{"formula": "high quartz (SiO₂)", "xc": "MACE-MPA-0 (machine-learned potential)", "energy relative to the Ima2 structure [meV/atom]": 6.20}
{"formula": "GeO₂", "sg": "I4₁/amd", "xc": "DFT-PBEsol", "energy relative to the Ima2 structure [meV/atom]": -38.66}